Computed values

LAK on r²SCAN geometries predicts that an O atom (bonded to 1 Ga and 3 Zn; 2.44 Å from the defect) at an O vacancy holding one H (charge +1; as H on metal; the missing O was bonded to 2 Ga and 1 Zn; nearest metals Ga at 1.7 Å, Zn at 2.0 Å, Ga at 2.5 Å, Zn at 2.9 Å and Ga at 3.1 Å) in gallium zinc oxide (amorphous, 2 Ga per 1 Zn) (remark: such values missed their lab check; a learned potential made the glass; includes a lasting rearrangement of the glass) has an oxygen-17 quadrupolar coupling C_Q of 3.23 MHz.

HSE06 on r²SCAN geometries gives an O atom (bonded to 3 Ga at 1.87 to 1.93 Å) in amorphous In-Ga-Zn-O (In:Ga:Zn = 1:4:1) (undefected host, quenched structure no. 5) (remark: such values missed their lab check; a learned potential made the glass) an oxygen-17 quadrupolar coupling C_Q of 6.20 MHz.

r2SCAN gives an O atom (bonded to 3 Ga; 2.91 Å from the defect) at an O vacancy with two H 3.5 and 4.1 Å away (charge 0; as two H on metals; the missing O was bonded to 1 In and 2 Ga; the metals nearest to the vacant site are Ga at 2.0 Å, In at 2.0 Å, Ga at 2.3 Å, In at 3.0 Å and In at 3.5 Å) in amorphous In-Ga oxide (In:Ga = 1:2) (remark: such values missed their lab check; a learned potential made the glass) an oxygen-17 quadrupolar coupling C_Q of 6.00 MHz and a η_Q of 0.89.

HSE06 on r²SCAN geometries predicts that an O atom (bonded to 4 Zn at 1.95 to 2.04 Å) in gallium zinc oxide (amorphous, 1 Ga per 1 Zn) (undefected host, quenched structure no. 7) (remark: such values missed their lab check; a learned potential made the glass) has an oxygen-17 quadrupolar coupling C_Q of -3.04 MHz.